Simulation summary

H2O adsorbed on a full inhibitor layer of isopropanol (bound by iPrOH → C3H7O* + ½ H2; 3.8 per nm²) on bare Ru(0001) (1.57 nm² cell) was studied in transition-state theory on optB88-vdW//r²SCAN+rVV10 (remark: r2SCAN+rVV10 missed its lab check on layers' densities and losses; includes a rearrangement of the surface), where its E<sub>a</sub>(molecular desorption, 250 °C) in the Arrhenius rate law equals 0.47 eV, its log10 of the rate constant for non-dissociative desorption in s⁻¹ at 150 °C equals 11.3, its log10 of the rate constant for non-dissociative desorption in s⁻¹ at 250 °C equals 12.4 and its log10 of the rate constant for non-dissociative desorption in s⁻¹ at 350 °C equals 13.1.

The reaction Ru(EtCp)2 → Ru(EtCp)* + EtCp* (Ru(EtCp)2 = bis(ethylcyclopentadienyl)ruthenium) on amine-functionalized monoclinic HfO<sub>2</sub>(001) bearing 3.8 bridging NH<sub>2</sub> and 3.8 bridging OH groups per square nanometer (slab cell with a surface area of 1.06 nm²) was studied in optB88-vdW//r²SCAN+rVV10 (remark: r2SCAN+rVV10 missed its lab check on barriers; a lower path may exist; crowded by its periodic images; the slab has a lower form), where its activation barrier relative to the adsorbed state equals 3.17 eV and its saddle-point energy relative to the isolated reactants equals 2.04 eV.